Simulation summary

(110) rock-salt strontium sulphide surface (space group No. 225), 10.6 Å slab by DFT-HSE06 -> ionization potential 4.6 eV
Mg<sub>3</sub>ZnHf<sub>4</sub>N<sub>8</sub> (space group No. 5) by DFT-r2SCAN -> formation energy -1.5 eV/atom
NaLi<sub>3</sub>NpO<sub>5</sub> (space group No. 8) by DFT-HSE06 (remark: doubtful: it includes the strain energy of another functional's geometry) -> energy of mixing from Na4NpO5 and Li4NpO5 in the I4/m structure 29.45 meV/atom
Ga<sub>4</sub>N<sub>3</sub>As (space group No. 6), neutral Ga vacancy (site 7 of 8), 32-atom supercell by r²SCAN+rVV10+SOC -> density of states within about 0.4 eV of the Fermi level 0.092 states/eV per atom
Rb<sub>2</sub>ZnP<sub>2</sub>Se<sub>6</sub> (space group No. 2), Sb substituting for Se (site 5 of 6), 1/24 substitution by DFT-PBEsol -> lattice constant a 7.376 Å, lattice constant b 7.923 Å, lattice constant c 12.45 Å, mean distance from the doped site to its 2 nearest neighbours 2.597 Å, change in volume per atom 0.830 %
MgLaAgSi<sub>2</sub> (space group No. 119) by PET-OMAD-S (machine-learned potential) -> formation energy -0.5 eV/atom
Mg2Hf2Ti (space group I4/mmm), neutral Hf vacancy, 25-atom cell, from the pure elements by PET-OMAD-S (machine-learned potential) -> formation energy 2.0 eV
UNi<sub>4</sub>In (space group No. 216), Cd substituting for In, 1/4 substitution by DFT-r2SCAN -> largest spin moment on one atom 1.624 μB
(110) FePtCu<sub>2</sub> surface (space group No. 99), 9.5 Å slab by DFT-PBEsol -> magnetic moment 0.8 μB/atom
Ti<sub>3</sub>Ru<sub>4</sub>Al, (100)-cut slab, ~9 Å thick ({110} of the parent cubic lattice), outermost Al replaced by Ir by DFT-HSE06 (remark: doubtful: this k-mesh is coarse for a metal) -> work function 4.7 eV
TaRuAu (space group I4mm), (110) surface, 7.0 Å film by LAK -> work function 4.8 eV
TiTaW6 (space group P4/mmm) by DFT-HSE06 -> density of states within about 0.4 eV of the Fermi level 0.509 states/eV per atom
TiB (space group Pnma), O substituting for B, 1 in 16 by DFT-r2SCAN -> density of states within about 0.4 eV of the Fermi level 0.481 states/eV per atom
Sn<sub>4</sub>S<sub>3</sub>Se<sub>2</sub>Te<sub>3</sub> (space group No. 156), neutral antisite S on the Sn sublattice (site 1 of 4), 36-atom supercell by r²SCAN+D3(BJ) -> density of states within about 0.4 eV of the Fermi level 0.176 states/eV per atom
ScHfN<sub>2</sub> (space group No. 166) by DFT-PBEsol -> volume 11 Å³/atom
(110) Sc<sub>4</sub>CoCu<sub>3</sub> surface (space group No. 123), 11.2 Å slab by SevenNet-l3i5 (machine-learned potential) -> surface energy 1.0 J/m2
Y3NiIn3Sn2 (space group P-62m), (10-10) surface, 19.5 Å film by mBEEF -> work function 3.6 eV
HfMoSi (space group No. 157), W substituting for Mo, 1/9 substitution by DFT-r2SCAN -> substitution energy 0.3 eV
(10-11) CaMg<sub>3</sub> surface (space group No. 194), 11.8 Å slab by DFT-PBEsol -> calculated band gap 0.0 eV
triclinic CaGe<sub>2</sub>O<sub>5</sub>, Cu substituting for Ge (site 3 of 3), 1/8 substitution by DFT-PBEsol -> substitution energy 6.0 eV
TiNbCo<sub>4</sub>Al<sub>2</sub> (space group No. 115), Ta substituting for Nb, 1/4 substitution by DFT-HSE06 -> density of states within about 0.4 eV of the Fermi level 0.564 states/eV per atom
Sn<sub>2</sub>Sb<sub>2</sub>Se<sub>5</sub> (space group No. 164), Si substituting for Sb, 1/8 substitution by DFT-HSE06 (remark: doubtful: it includes the strain energy of another functional's geometry) -> substitution energy 1.0 eV
Ti4Pd4Zn (space group I4/mmm), neutral Pd vacancy, 27-atom cell by DFT-HSE06 -> density of states within about 0.4 eV of the Fermi level 0.573 states/eV per atom
Ag3Ga2 (space group R-3), (0001) surface, 10.7 Å film by DFT-HSE06 -> calculated band gap 0.0 eV